r2SCAN with half a core hole run on amorphous ternary oxide containing indium and gallium in a mole ratio of 1 to 5, O atom (neighbours Ga at 1.83 Å (which has 4 O), Ga at 1.90 Å (5 O), In at 2.11 Å (6 O)), defect-free, melt-quenched sample 5, broadened by 1 eV, energy scale aligned to the experimental peak of ZnO (remark: not checked against measurements; a learned potential made the glass) finished: oxygen K-edge photoabsorption cross section at peak 1 of 3 = 0.88 Mb, σ_peak (O K-edge, 2nd of 3 peaks) = 1.06 Mb, photoabsorption cross-section σ at the 3rd of 3 O K-edge peaks = 0.55 Mb
LAK with a full core hole on r2SCAN geometries run on amorphous Ga-Zn oxide (Ga:Zn = 1:5), O atom (neighbours Zn at 1.83 Å (which has 4 O), Zn at 1.90 Å (4 O), Zn at 1.90 Å (4 O); 3.15 Å from the defect) at an O vacancy (charge 0; the missing O was bonded to 4 Zn; nearest metals Zn at 1.4 Å, Zn at 1.9 Å, Zn at 1.9 Å, Ga at 3.3 Å and Zn at 3.5 Å), 1 eV broadening, energy scale calibrated to ZnO's measured peak (remark: not checked against measurements; a learned potential made the glass) finished: oxygen K-edge photoabsorption cross section at peak 1 of 3 = 0.72 Mb, σ_peak (O K-edge, 2nd of 3 peaks) = 0.95 Mb, photoabsorption cross-section σ at the 3rd of 3 O K-edge peaks = 0.42 Mb
LAK with a full core hole on r2SCAN geometries run on amorphous phase of InGaZnO4 (270 K/ps quench), O atom (neighbours Ga at 1.89 Å (which has 4 O), Zn at 1.99 Å (4 O), Zn at 2.02 Å (4 O), Ga at 2.08 Å (5 O)), defect-free, melt-quenched sample 8, broadened by 1 eV, energy scale aligned to the experimental peak of ZnO (remark: not checked against measurements; a learned potential made the glass) finished: oxygen K-edge photoabsorption cross section at peak 1 of 3 = 1.22 Mb, σ_peak (O K-edge, 2nd of 3 peaks) = 0.72 Mb, photoabsorption cross-section σ at the 3rd of 3 O K-edge peaks = 0.61 Mb
r2SCAN with half a core hole run on amorphous ternary oxide containing indium and gallium in a mole ratio of 1 to 1, O atom (neighbours Ga at 2.01 Å (which has 5 O), In at 2.12 Å (5 O), In at 2.16 Å (5 O), In at 2.32 Å (5 O); 2.4 Å from the defect) at an O vacancy (charge +2; the missing O was bonded to 1 In and 2 Ga; nearest metals Ga at 1.9 Å, Ga at 2.1 Å, In at 2.4 Å, In at 3.4 Å and In at 3.6 Å), spectrum broadened by 1 eV, photon energies calibrated using the experimental ZnO peak (remark: not checked against measurements; a learned potential made the glass) finished: oxygen K-edge photoabsorption cross section at peak 1 of 3 = 1.40 Mb, σ_peak (O K-edge, 2nd of 3 peaks) = 1.00 Mb, photoabsorption cross-section σ at the 3rd of 3 O K-edge peaks = 0.53 Mb
LAK with a full core hole on r2SCAN geometries run on amorphous ternary oxide containing indium and zinc in a mole ratio of 1 to 5, O atom (neighbours Zn at 1.95 Å (which has 4 O), Zn at 1.99 Å (4 O), Zn at 1.99 Å (4 O), Zn at 2.05 Å (5 O)), defect-free, melt-quenched sample 5, broadened by 1 eV, energy scale aligned to the experimental peak of ZnO (remark: not checked against measurements; a learned potential made the glass) finished: oxygen K-edge photoabsorption cross section at peak 1 of 3 = 1.14 Mb, σ_peak (O K-edge, 2nd of 3 peaks) = 0.72 Mb, photoabsorption cross-section σ at the 3rd of 3 O K-edge peaks = 0.47 Mb
LAK with a full core hole on r2SCAN geometries run on amorphous ternary oxide containing indium and zinc in a mole ratio of 5 to 1, O atom (neighbours In at 2.11 Å (which has 5 O), In at 2.12 Å (5 O), In at 2.23 Å (6 O), In at 2.27 Å (6 O); 3.8 Å from the defect) at an O vacancy (charge +2; the missing O was bonded to 3 In; nearest metals In at 1.9 Å, In at 2.1 Å, In at 3.0 Å, In at 3.6 Å and In at 3.7 Å), spectrum broadened by 1 eV, photon energies calibrated using the experimental ZnO peak (remark: not checked against measurements; a learned potential made the glass; includes a lasting rearrangement of the glass) finished: oxygen K-edge photoabsorption cross section at peak 1 of 3 = 1.00 Mb, σ_peak (O K-edge, 2nd of 3 peaks) = 0.69 Mb, photoabsorption cross-section σ at the 3rd of 3 O K-edge peaks = 0.42 Mb
r2SCAN with a full core hole run on amorphous In-Ga-Zn oxide (In:Ga:Zn = 1:4:1), O atom (neighbours Ga at 1.86 Å (which has 4 O), Ga at 1.88 Å (4 O), Ga at 1.89 Å (5 O)), defect-free, quenched sample 4, 1 eV broadening, energy scale calibrated to ZnO's measured peak (remark: not checked against measurements; a learned potential made the glass) finished: oxygen K-edge photoabsorption cross section at peak 1 of 2 = 1.08 Mb, σ_peak (O K-edge, 2nd of 2 peaks) = 0.98 Mb
r2SCAN with a full core hole run on amorphous ternary oxide containing indium and gallium in a mole ratio of 2 to 1, O atom (neighbours Ga at 1.87 Å (which has 4 O), Ga at 1.91 Å (4 O), In at 2.33 Å (6 O), In at 2.37 Å (7 O); 3.96 Å from the defect) at an O vacancy (charge 0; the missing O was bonded to 3 In and 1 Ga; nearest metals In at 2.0 Å, In at 2.1 Å, In at 2.1 Å, Ga at 2.3 Å and Ga at 4.0 Å), spectrum broadened by 1 eV, photon energies calibrated using the experimental ZnO peak (remark: not checked against measurements; a learned potential made the glass; it may ionize in a larger cell) finished: oxygen K-edge photoabsorption cross section at peak 1 of 4 = 1.08 Mb, σ_peak (O K-edge, 2nd of 4 peaks) = 1.09 Mb, photoabsorption cross-section σ at the 3rd of 4 O K-edge peaks = 0.52 Mb, peak absorption cross section σ_peak at the oxygen K edge (4th peak out of 4) = 0.47 Mb
r2SCAN with a full core hole run on amorphous ternary oxide containing gallium and zinc in a mole ratio of 1 to 2, O atom (neighbours Ga at 1.88 Å (which has 4 O), Zn at 1.97 Å (4 O), Zn at 2.02 Å (4 O), Zn at 2.42 Å (5 O)), defect-free, melt-quenched sample 7, broadened by 1 eV, energy scale aligned to the experimental peak of ZnO (remark: not checked against measurements; a learned potential made the glass) finished: oxygen K-edge photoabsorption cross section at peak 1 of 4 = 1.03 Mb, σ_peak (O K-edge, 2nd of 4 peaks) = 0.83 Mb, photoabsorption cross-section σ at the 3rd of 4 O K-edge peaks = 0.67 Mb, peak absorption cross section σ_peak at the oxygen K edge (4th peak out of 4) = 0.45 Mb